Computed values

When FeSbO4 (Cmmm) is calculated with r²SCAN+U, the lowest optical vibration is 134 cm⁻¹.
When Ga2GeSe (No. 122) is calculated with Boltzmann equation in r²SCAN+rVV10, the share of the lattice thermal conductivity that is tunnelling between modes at 300 K by the Boltzmann equation in r2SCAN is 1.75 %, the ratio of the best direction's lattice thermal conductivity to the worst's at 300 K by the Boltzmann equation in r2SCAN is 1.06, the lattice thermal conductivity in its worst direction at 300 K by the Boltzmann equation in r2SCAN is 10.20 W/(m K), the mean width of the phonons, as a share of their frequency, at 300 K by the Boltzmann equation in r2SCAN is 1.10 %, the mean lattice thermal conductivity at 300 K by the Boltzmann equation in r2SCAN is 10.58 W/(m K) and the mean lattice thermal conductivity in r2SCAN with dispersion forces at 300 K in grains of 20 nm is 2.93 W/(m K).